1. cubic Co4 Hf1 Rh1 [No. 216]: r2SCAN (remark: without LO-TO splitting) highest-frequency Γ mode without LO–TO splitting 302 cm-1
2. orthorhombic C4 Si3 W1 [No. 38]: r2SCAN (remark: without LO-TO splitting) highest-frequency Γ mode without LO–TO splitting 842 cm-1
3. Ir4As4TeSe3 [R3]: optB88-vdW (remark: without LO-TO splitting) highest-frequency Γ mode without LO–TO splitting 261 cm-1
4. tetragonal Pt1 Ti1 Zr1 [No. 107]: PBEsol (remark: without LO-TO splitting) highest-frequency Γ mode without LO–TO splitting 280 cm-1
5. hexagonal Al1 Au1 [No. 187]: PBEsol (remark: without LO-TO splitting) highest-frequency Γ mode without LO–TO splitting 241 cm-1
6. orthorhombic Bi1 Sb3 Sc4 [No. 65]: r2SCAN (remark: without LO-TO splitting) highest-frequency Γ mode without LO–TO splitting 242 cm-1
7. trigonal La3 S1 Te2 [No. 164]: HISS (remark: without LO-TO splitting) highest-frequency Γ mode without LO–TO splitting 255 cm-1
8. tetragonal Cd1 In2 Mg1 Pt2 [No. 115]: HSEsol (remark: without LO-TO splitting) highest-frequency Γ mode without LO–TO splitting 249 cm-1
9. MnGaO3 [P63/mmc]: HSE06 (remark: doubtful: the run may have ended in a false, metastable or unconverged electronic or spin state; without LO-TO splitting) highest-frequency Γ mode without LO–TO splitting 1415 cm-1
10. monoclinic Br2 Cd1 F1 Tl1 [No. 11]: vdW-DF-cx (remark: without LO-TO splitting) highest-frequency Γ mode without LO–TO splitting 326 cm-1
11. hexagonal Cs1 Na1 Te1 [No. 187]: vdW-DF-cx (remark: without LO-TO splitting) highest-frequency Γ mode without LO–TO splitting 188 cm-1
12. trigonal Ba1 Ir1 O6 Rh1 [No. 149]: r2SCAN (remark: without LO-TO splitting) highest-frequency Γ mode without LO–TO splitting 695 cm-1